Simulation summary

At the PET-OMat-S (machine-learned potential) level, SrPtCl6 (space group R-3m, #166) (remark: doubtful: it includes the strain energy of another functional's geometry) shows an energy of formation of -1.4 eV/atom.
At the SCAN+rVV10 level, Sb3AsTe3 (space group R-3m, #166) (remark: doubtful: it includes the strain energy of another functional's geometry) shows an energy of formation of 0.0 eV/atom.
According to rev-vdW-DF2, Zr5S2Se4Te4 (space group P3m1) has an energy of formation of -1.2 eV/atom.
According to SevenNet-l3i5 (machine-learned potential), NbTaInC (space group P-3m1, #164) has an energy of formation of -0.4 eV/atom.
At the r2SCAN meta-GGA level, RhCo3Al4 (space group P4/mmm, #123) shows an energy of formation of -0.7 eV/atom.
According to DFT (PBEsol), Fe3Zn (space group Immm, #71) has an energy of formation of 0.0 eV/atom.
At the DFT (PBEsol) level, CdHgZn3O5 (space group R3m, #160) shows an energy of formation of -1.1 eV/atom.
At the r2SCAN+rVV10 level, C8H9NSe (space group P-1, #2) (remark: doubtful: it includes the strain energy of another functional's geometry) shows an energy of formation of -0.1 eV/atom.
At the PET-OMAD-S (machine-learned potential) level, Sn8Ge3C5 (space group Pm, #6) shows an energy of formation of 0.6 eV/atom.
At the HSE06 hybrid DFT level, Ca2LaScCu2Se6 (space group Pm) shows an energy of formation of -1.7 eV/atom.
At the r2SCAN+rVV10 level, WSn3Se8 (space group P2/m, #10) shows an energy of formation of -0.4 eV/atom.
According to PET-OMat-S (machine-learned potential), Ti3Ni (space group I4/mmm) has an energy of formation of -0.1 eV/atom.
At the DFT (PBEsol) level, Ag2AlGaO4 (space group C2/m) shows an energy of formation of -1.7 eV/atom.
At the DFT-LDA level, SrIrAlO6 (space group P-31c) (remark: doubtful: it includes the strain energy of another functional's geometry) shows an energy of formation of -2.2 eV/atom.
According to OFR2, FeSn2 (space group Fddd, #70) (ferromagnetic) (remark: doubtful: it includes the strain energy of another functional's geometry) has an energy of formation of 0.1 eV/atom.
According to DFT-LDA, AuCu3-type PuAl3 (remark: not the ground state) has an energy of formation of -0.3 eV/atom. Experiment gives PuAl3 (phase not stated) a formation enthalpy of -180.8 kJ/mol.